diamond-cubic Ge in Fd-3m, Bi on Ge's site, at the measured lattice, charge +1, atom: Ge with 3 Ge at 2.44 Å and 1 Bi at 2.68 Å, 2.7 Å from the defect
functional: PBEsol ΔSCF on r2SCAN geometries
remark: such values missed their lab check; one k-point can split like atoms by about 0.3 eV
ΔBE(Ge 2p) vs. defect-free bulk: 0.32 eV